Compound & Symmetry & System & Theory & Remark & Result & experiment \\
\hline
cadmium tin zinc telluride Cd$_{2}$SnZn$_{2}$Te$_{5}$ & Cm & ordered Cm structure with 53% unlike-atom pairs & HSE06 & doubtful: the cells may differ in a second way, such as a distortion that only some of them made, so their differences needn't come from the stated change & theoretical electronic band gap 1.28 eV & - \\
α-Zn3P2 & P42/nmc & +2.4% uniaxial strain along [001] & r²SCAN & - & cell parameter a 7.978 Å; unit-cell parameter c 11.59 Å; density ρ 4.649 g/cm^3; nearest-neighbor distance averaged over all atoms 2.346 Å; minimum distance from P to its nearest neighbors 2.316 Å; longest P–neighbour distance in the first coordination sphere 2.609 Å & unstrained Zn3P2 (tetragonal, P42/nmc): a = 8.09, c = 11.45 Å, density 4.55 g/cm³ (286 K) \\